First-principles data

Crystal	Symmetry	System	Theory	Remark	Magnetic moment per atom [μB per atom]
CsUAuSe3	Cmcm	(110) surface, 8.0 Å film	PBEsol	-	0.3
U$_2$SbN$_2$(11$\bar{2}$0)	P$\bar{3}$m1	t$_{film}$ = 7.6 Å	PBEsol	-	0.6
Fe$_3$Pt$_2$Ni	P4/mmm	-	r2SCAN	-	1.8
GdSi	-	slab model of the (010) surface, ≈8 Å thick, Gd → Zr substitution at the outermost Gd sites	r2SCAN	-	1.8
Mn$_2$CoNi$_3$Au$_2$N	Fmm2	-	r2SCAN	-	1.1
Zr$_3$Cr$_2$N$_5$	C2/m	-	PBEsol	-	0.4
W$_2$CoNi(010)	C2/m	t$_{film}$ = 5.5 Å	PBEsol	-	0.2
GdPdBi	F-43m	(110) surface, 4.7 Å film	MS0	-	2.3
DyNiIn$_2$(010)	Cmcm	t$_{film}$ = 10.2 Å	PBEsol+SOC	-	1.2
CoNi3Al3	Imm2	(110) surface, 10.5 Å film	BLYP	-	0.2
MnCdAl$_4$O$_8$	F$\bar{4}$3m	-	TM	-	0.4
Ni3In	Pm-3m	(311) surface, 4.4 Å film	HSE06	-	0.7
FeNi2	P-62m	(10-10) surface, 17.6 Å film	HSE12	doubtful: the cells may be in different spin or electronic states, so their differences needn't come from the stated change	1.6
TaCo6Al5	Cmmm	(010) surface, 12.2 Å film	HSE06	-	0.4
FePt$_2$(10$\bar{1}$0)	P6$_3$/mmc	t$_{film}$ = 14.9 Å	HSE06	-	1.4
CrFeIr$_6$	Pmma	-	r2SCAN	not the ground state	0.6